DFT results

crystal & space group & case & theory & result \\
\hline
Sr$_{2}$Sc$_{2}$Bi$_{2}$S (100) surface & I4/mmm & 4.9 Å thick film & LDA & average DOS within approximately ±0.2 eV of the Fermi level 1.320 states/eV per atom \\
α-cristobalite GeO$_{2}$ & - & - & PBEsol & m$_{e}$* 0.45 mₑ \\